Computed values

At the r²SCAN level, an In atom (bonded to 6 O; to 5 O without the defect; 3.74 Å from the defect) at interstitial H (charge -1; as H on metal; nearest metals Zn at 1.6 Å, In at 1.9 Å, Zn at 2.9 Å, In at 3.1 Å and Ga at 3.2 Å) in amorphous InGaZnO₄ generated with a cooling rate of 270 K/ps (remark: not checked against measurements; a learned potential made the glass; usually not the lowest form at this charge; without the cell's charged background, about 0.2 eV higher per unit of positive charge; with the core hole its sign may differ) shows an In 1s binding energy shift in the initial-state approximation, relative to the In mean in the pristine film of -0.10 eV and an initial-state In 1s core-level binding energy shift relative to the same atom in the defect-free structure of -0.25 eV.